{"formula": "Zn on Al's site near the interface of amorphous Al2O3 on amorphous InGa3Zn2O8", "case": "0.2 Å into the amorphous InGa3Zn2O8 from interface 1, at a site bonded to 5 O", "xc": "r2SCAN", "remark": "one site in one model; shallow levels aren't counted", "stable charge state at the a-InGa3Zn2O8 VBM [e]": 0.00, "most stable charge state when E_F lies at the CBM of a-InGa3Zn2O8 [e]": -1}
{"formula": "N replacing O, plus added H, near the interface of an amorphous HfO2 layer on amorphous InGa3Zn2O8", "case": "0.6 angstroms inside the InGa3Zn2O8 (amorphous) from interface 1", "xc": "HSE06", "remark": "one site in one model; shallow levels aren't counted; the passivant doesn't stay bonded at the defect; includes a wider rearrangement of the stack; a more oxidized form may be more stable", "stable charge state at the a-InGa3Zn2O8 VBM [e]": 6, "most stable charge state when E_F lies at the CBM of a-InGa3Zn2O8 [e]": 0.00}